Simulation summary

crystal; system; functional; shortest Mn-Al distance [Å]; shortest Mn-Sc distance [Å]; expansion normal to the boundary, relative to the clean one [Å]; magnetic moment of the Mn solute [μB]
Σ5 (310) symmetric tilt grain boundary about the [001] axis in L12 Al3Sc, with Mn substituting for Al; 0.95 solute atoms per nm²; DFT-r2SCAN; 2.54; 3.12; -0.03; 3.08